Computed values

W2MoSe2S4 (P3m1, No. 156) by r2SCAN+rVV10 shifted to the HSE06 gap => calculated onset above band gap 0.90 eV, onset of direct absorption at 10 per μm 2.16 eV, direct absorption at 589 nm 8.7 per μm, efficiency of an ideal solar cell 0.5 μm thick by direct absorption 11.8 %
Li4TlBiO6 (C2, No. 5) by r2SCAN meta-GGA => field gradient Vzz (Tl) 9.27 ×10²¹ V/m², field gradient's asymmetry (Tl) 0.22, field gradient Vzz (Bi) -5.39 ×10²¹ V/m², field gradient's asymmetry (Bi) 0.27, quadrupole coupling size (Bi) 55.0 MHz, highest NQR line (Bi) 9.11 MHz
FeNiZn (I4mm, No. 107) by r2SCAN meta-GGA => net moment 1.04 μB per atom
Pt6Ge2Si (P-62m, No. 189) by r2SCAN meta-GGA => shear modulus 40.8 GPa, Young's modulus 115 GPa, Poisson ratio 0.41, density 16.4 g/cm³, hydrostatic bulk modulus 201 GPa, universal anisotropy index 1.5
ScZr3Ir2 (Pmc21, No. 26) by r2SCAN meta-GGA => states at Fermi level with spin-orbit coupling 0.76 per eV per atom, cohesive energy with spin-orbit coupling 6.40 eV/atom
Ba3SrRh2O9 (P-3m1, No. 164) by r2SCAN meta-GGA => site moments (Rh) 0.91 μB
RbCuVTe3 (P21/m, No. 11) by r2SCAN+rVV10 => mean Bader basin volume (Rb) 29.0 Å³, mean Bader basin volume (Cu) 14.4 Å³, mean Bader basin volume (V) 11.8 Å³, mean Bader basin volume (Te) 39.2 Å³
Y8PTe3Se3 (R-3m, No. 166) by r2SCAN+rVV10 => plasma frequency 2.36 eV, rms Fermi velocity 4.21 ×10⁵ m/s, resistivity times mean free path 40.5 ×10⁻¹⁶ Ω m², lowest plasma frequency 1.67 eV, highest plasma frequency 2.63 eV, resistivity times mean free path along best axis 32.5 ×10⁻¹⁶ Ω m²
Y2PdS (Cmcm, No. 63) by r2SCAN meta-GGA => bulk modulus 92 GPa
PdCuGe (C2/m, No. 12) by r2SCAN meta-GGA => interband ε2 (3 eV) 11, interband ε2 (5 eV) 8.0
K3NdTb2Te6 (C2/m, No. 12) by r2SCAN+rVV10 => volume 35.6 Å³ per atom
Ni2Si (P4/nmm) by r2SCAN meta-GGA => calculated band gap 0.00 eV [experimental value: Ni2Si (Pnma): band gap 0 eV (metallic, no gap)]